Computed values

Crystal; Space group; Case; Theory; Result
Bi2Cu(SeO3)4; P2_1/c; -; r²SCAN+U; "minimum Se–O interatomic distance 1.69 Å; minimum Cu–O interatomic distance 1.92 Å; minimum Bi–O interatomic distance 2.27 Å"
Th3Co3Sb4; I-43d; 121Sb Mössbauer spectrum; DFT (r2SCAN); "isomer shift at Sb nuclei (InSb standard) 1.42 mm/s; Sb quadrupole coupling constant 2.86 mm/s; EFG tensor eigenvalue V_zz for Sb -6.51 ×10²¹ V/m²; Sb quadrupolar asymmetry parameter η_Q 0.00"